Calculated properties

## cubic BeTe (F4̄3m, cubic), +1% axial strain in the [111] direction
GFN1-xTB (tight binding) results
elastic strain energy: 1.168 meV per atom
uniaxial normal stress (compression negative): 1.730 GPa

## perovskite KMgF₃, (001)-plane biaxial strain: +1.6%
PBEsol results
elastic strain energy: 2.495 meV per atom
average in-plane stress (σxx + σyy)/2 (tensile > 0): 2.319 GPa

## fluorite CdF₂, (001)-plane biaxial strain: +0.8%
AM05 results
elastic strain energy: 1.226 meV per atom
average in-plane stress (σxx + σyy)/2 (tensile > 0): 1.772 GPa

## delafossite AgInO₂, (0001)-plane biaxial strain: +3.6%
PBEsol results
elastic strain energy: 20.46 meV per atom
average in-plane stress (σxx + σyy)/2 (tensile > 0): 6.089 GPa